{"compound": "baddeleyite-type HfO2", "system": "pair made of substitutional Sn on the Hf site and substitutional Lu on the Hf site, charge +1, spin 1, about C1 symmetry, nucleus: O with 3 Hf at 2.03 to 2.16 Å, 2.79 Å from the atom with the most spin", "method": "HSE06", "net p spin on the atom (in its PAW sphere) [electrons]": 0.044}
{"compound": "alpha-Al2O3", "space_group": "R-3c", "system": "Ca on Al's site next to interstitial H, charge -1, spin 1/2, about C1 symmetry, nucleus: O with 3 Al at 1.81 to 1.93 Å, 1 H at 1.98 Å and 1 Ca at 2.08 Å, 1.98 Å from the atom with the most spin", "method": "HSE06", "remark": "this charge is never the stable one", "net p spin on the atom (in its PAW sphere) [electrons]": 0.043}
{"compound": "monoclinic ZrO2", "space_group": "P21/c", "system": "C on O's site next to C on O's site, charge +1, spin 1/2, on the O site with 3 Zr at a mean 2.09 Å and the O site with 3 Zr at a mean 2.09 Å, about C1 symmetry, nucleus: O with 4 Zr at 2.12 to 2.31 Å, 3.69 Å from the atom with the most spin", "method": "HSE06", "net p spin on the atom (in its PAW sphere) [electrons]": 0.007}
{"compound": "h-BN", "space_group": "P63/mmc", "system": "pair made of substitutional C on the N site and substitutional Be on the B site, at the measured lattice, charge 0, spin 1, about C2v symmetry, nucleus: Be with 2 N at 1.51 Å and 1 C at 1.76 Å, part of the defect, 1.76 Å from the atom with the most spin", "method": "HSE06", "remark": "the ground state is unsure", "net p spin on the atom (in its PAW sphere) [electrons]": 0.111}
{"compound": "α-quartz SiO2", "space_group": "P3221", "system": "pair made of K in an interstitial position and substitutional Zr on the Si site, charge 0, spin 1/2, about C1 symmetry, nucleus: O with 1 Si at 1.58 Å and 1 Zr at 2.00 Å, 2.0 Å from the atom with the most spin", "method": "HSE06", "remark": "this charge is never the stable one", "net p spin on the atom (in its PAW sphere) [electrons]": 0.002}
{"compound": "monoclinic Ga2O3", "system": "substitutional Te on the O site, charge +1, spin 1/2, on the O site with 3 Ga at a mean 1.91 Å, about Cs symmetry, nucleus: O with 4 Ga at 1.87 to 2.14 Å, 3.09 Å from the atom with the most spin", "method": "HSE06", "remark": "this charge is never the stable one", "net p spin on the atom (in its PAW sphere) [electrons]": 0.017}
{"compound": "Si2N2O", "space_group": "Cmc21", "system": "substitutional Ni on the Si site, charge 0, spin 2, about C1 symmetry, nucleus: O with 1 Si at 1.60 Å and 1 Ni at 1.77 Å, 1.77 Å from the atom with the most spin", "method": "HSE06", "net p spin on the atom (in its PAW sphere) [electrons]": 0.185}
{"compound": "HfSiO4", "space_group": "I41/amd", "system": "Co on Hf's site, charge -1, spin 2, about C2v symmetry, nucleus: O with 1 Si at 1.59 Å and 1 Hf at 2.01 Å, 2.64 Å from the atom with the most spin, mean of 2 alike", "method": "HSE06", "net p spin on the atom (in its PAW sphere) [electrons]": 0.015}